DFT results

Task: estimate the HSE06 with r²SCAN's spin-orbit shift result for the 2D heterostructure BiOCl/PtSeTe.
Answer: calculated bandgap of PtSeTe 1.13 eV and calculated bandgap of BiOCl 3.51 eV